First-principles data

TiNiCa$_{3}$O$_{6}$ (R$\bar{3}$c), lattice fixed to that of Ca$_{3}$NiMnO$_{6}$ / DFT (r2SCAN) / maximum spin magnetic moment on a single atom 1.602 μB
In$_{4}$SiS$_{3}$ (Pmmm) / DFT (r2SCAN) / volumetric mass density 5.507 g/cm3 / nearest-neighbor distance averaged over all atoms 2.727 Å
UPd2Al3 (P6/mmm) / PBEsol+D3(BJ)-ATM (remark: not the ground state) / calculated VBM–CBM gap 0.0 eV; vs observed: band gap = 0 eV (a metal, no gap)
TaTiVO$_{6}$ (P4$_{2}$nm) / SCAN / maximum spin magnetic moment on a single atom 1.761 μB
Co$_{8}$MoNb$_{2}$Ta (P3m1), under 2.5 GPa pressure / DFT-PBEsol / magnetization M 0.1 μB/atom
MnPd5Si (P4/mmm), +2.4% biaxial strain in the (001) plane / DFT-PBEsol / cell parameter a 3.985 Å / cell length c 6.575 Å / volumetric mass density 9.782 g/cm3 / nearest-neighbor distance averaged over all atoms 2.523 Å / shortest Si–X distance (X in the first shell) 2.434 Å / distance from silicon to the furthest atom in its first coordination sphere 2.434 Å
Rb$_{2}$FeO$_{4}$ (rubidium ferrate) (Cmcm), ↑↓↑↓ spin stacking of (001) planes / PBEsol+U / magnetization M 0.0 μB/atom
RbBiCl6 (R-3m), on the lattice of CsBiCl6 / DFT (r2SCAN) / calculated min. direct gap 0.892 eV
In$_{4}$Rh$_{3}$ (R$\bar{3}$m) / PET-OMat-S (machine-learned potential) / c$_{44}$ 46.13 GPa / isotropic Poisson ratio (VRH) 0.319 / longitudinal wave velocity of the polycrystalline aggregate 4.334 km/s / isotropic aggregate V$_{S}$ 2.236 km/s / θ$_{D}$ from the mean sound velocity 280.0 K
CaPbC2O6 (R-3) / MACE-MPA-0 (machine-learned potential) / bulk elastic modulus 65 GPa
Sn2PbCdTe4 (Cmmm) / vdW-DF-cx / average volume per atom 31 Å3/atom
TaCo6Ti5 (Cmmm), at 10 GPa / DFT-PBEsol / electronic density of states near the Fermi level (within about 0.4 eV) 1.230 states/eV per atom / spin polarization near the Fermi level 2.56 % / maximum spin magnetic moment on a single atom 0.463 μB